Calculated properties

We ran HSE06 on Li2CoN (P6/mmm) and found that its calculated bandgap energy is 0.65 eV.

We ran r2SCAN+rVV10 on NaLiCdTe2 (Cmc21) and found that its B$_{0}$ is 26 GPa.

We ran r2SCAN+rVV10 on MgKAs (P4/nmm) and found that its E$_{f}$ is -0.85 eV per atom.

When hafnium nitride (P6$_{3}$/mmc) is calculated with r²SCAN, the B$_{0}$ is 274 GPa. When HfN (Fm-3m) is measured, the bulk modulus is 260 GPa.